Computed values

NbMoS3 (space group P21/m) by DFT (r2SCAN) → average distance between S and its 3 nearest neighbours 2.465 Å
Al₈MoTi₃ (space group Amm2), neutral interstitial carbon (Cᵢ), 36-site supercell by DFT (r2SCAN) → DOS within ~0.4 eV of EF 0.502 states/eV per atom
BiSbTe₃ (space group P2₁/m) by PET-OMat-S+D3(BJ) (machine-learned potential) → volume per atom 33 A^3/atom
InAlSb2 (space group P3m1), (11-20) surface, 4.5 Å film by DFT (LDA) → E_vac − E_VBM 5.4 eV
CoTi, (110) surface slab, about 8 Å thick, with zirconium in place of the outermost titanium by revPBE → E_vac − EF 3.4 eV
Ni6GeSi5 (space group Pm) by SevenNet-0 (machine-learned potential) → formation energy -0.4 eV per atom
C (space group Fd-3m), (111) surface, 8.2 Å film, hydrogen-capped by DFT (PBEsol) → EA 0.8 eV
Ge₂SeSnTe₂ (space group Cm), substitutional phosphorus impurity at the tellurium site (PTe) (site 1 of 2), 1/8 substitution by DFT (PBEsol) (remark: doubtful: it relaxed to a cell whose proportions differ from the given one's by over 8%) → energy of substitution 0.5 eV
AgO₄Re(001) slab (space group I4₁/a), thickness t = 11.6 Å by DFT (PBE) → EA 5.2 eV
dhcp Al (space group P63/mmc), (0001) surface, 11.8 Å film by DFT (PBE) → surface energy 0.8 J/m2; vs expt.: Al (Fm-3m): mean surface energy 1.14 J/m² (in ultra high vacuum or helium)
SnGe2SiO8 (space group P2), neutral Ge vacancy (site 2 of 2), 24-atom cell by hybrid DFT (HSE06) → calculated maximum bandgap in the neighbourhood of the Fermi energy 1.488 eV, calculated HOMO-LUMO gap 1.149 eV, M_tot per cell 4 μB, largest atomic spin magnetic moment 0.731 μB
zinc blende BN by GW (G₀W₀@PBE) → calculated bandgap energy 6.0 eV; vs expt.: band gap 6.5 eV (cubic)
In, (10-11) surface slab, about 12 Å thick, with tin in place of the outermost indium by PW91 → E_vac − EF 4.1 eV
LaO₄Ta(010) slab (space group C2/c), thickness t = 5.7 Å by DFT (r2SCAN) → E_vac − E_VBM 7.1 eV
As₄Ga₃P₂Sb₃ (space group Cm) by DFT (PBE) → volume per atom 25 A^3/atom
Mg₂O₃Zn (space group P-3m1) by DFT (PBEsol) → volume per atom 9 A^3/atom
Ga₄Li₂PtRh (space group R-3m), +2% in-plane biaxial strain, (0001)-oriented (pseudocubic {111}) by DFT (PBEsol) → DOS within ~0.4 eV of EF 0.333 states/eV per atom
ordered Ge₀.₇₅Si₀.₂₅ (space group R3m), substitutional aluminum impurity at the silicon site (AlSi), 1/7 substitution by DFT (PBEsol) (remark: doubtful) → energy of substitution 0.4 eV
Cu3AgBr4 (space group P-43m) by vdW-DF-cx → volume per atom 24 A^3/atom
CdMg₅O₆ (space group C2/m) by DFT (PBE) → formation energy -2.4 eV per atom
BNi₂ (space group I4/mcm), substitutional phosphorus impurity at the boron site (PB), 1/8 substitution by optB86b-vdW → DOS within ~0.4 eV of EF 0.629 states/eV per atom
Ru, (10-10) surface slab, about 9 Å thick, with palladium in place of the outermost ruthenium by PBE+D2 → DOS within ~0.2 eV of EF 1.283 states/eV per atom
CsI₆RbSn (space group F-43m), substitutional tellurium impurity at the iodine site (TeI), with 16.7% tellurium by DFT (PBE) (remark: doubtful: the moment doesn't fit the electron count, so bands are partly filled on this k-mesh) → calculated maximum bandgap in the neighbourhood of the Fermi energy 1.754 eV, calculated HOMO-LUMO gap 0.000 eV
BaZrPI (space group R3m), (11-20) surface, 6.1 Å film by DFT (PBEsol) → surface energy 0.6 J/m2